## bare TiN(100) versus amorphous Al2O3 with 7.2 OH per nm², initial uptake of bis(tert-butylimido)bis(dimethylamido)molybdenum after the inhibitor bis(dimethylamino)dimethylsilane (100 Pa; a full layer wherever it stays), precursor at 10 Pa
transition-state theory on optB88-vdW//r2SCAN+rVV10 (no better than guessing on published processes) results
remark: r2SCAN+rVV10 missed its lab check on sticking probabilities; first steps on ideal surfaces, not a film's selectivity; one patch of a glass that a learned potential made; the limits are for a further step that takes 1 s or no time; the slab has a lower form; this approach missed its lab check on selectivity; uptake on TiN(100) may be too low
lower bound on log10 of the TiN(100):Al2O3 uptake-rate ratio at 150 °C: -5.8
log10(r_TiN(100)/r_Al2O3) upper bound (150 °C): -2.0